Computed values

| Formula | Space group | System | Theory | Remark | Result |
|---|---|---|---|---|---|
| Al2Zn2La | I4/mmm | - | r²SCAN+rVV10 | - | calculated band gap 0.00 eV |
| AlRuTaTi | Pmmm | - | rMS-RPBEl | - | density of states within about 0.2 eV of the Fermi level 0.774 states/eV per atom; mean Fermi velocity 3.925 10⁵ m/s |
| HgAg2Br2I2 | P1 | +1.5% biaxial strain in the (010) plane, other dimensions held | revM11 | - | calculated band gap 6.71 eV |
| Cu3Ir | P-6m2 | - | vdW-DF-C09 | doubtful | mean Fermi velocity 5.156 10⁵ m/s |
| Ba2AuAs | R-3m | - | vdW-DF3-opt1 | - | calculated smallest direct gap 0.595 eV |
| Ga6AlBi7 | R3m | - | r²SCAN+D4 | doubtful: it includes the strain energy of another functional's geometry | formation energy 0.01 eV/atom |
| BaTeF6 | C2/m | on the lattice of SrTeF6 | HSE06 | - | lowest optical phonon at the zone centre (negative if imaginary) -106.8 cm⁻¹ |
| Al3GaBAs5 | R3m | -2.25% biaxial strain in the (0001) plane, other dimensions held | HSE06 | - | calculated band gap 1.05 eV |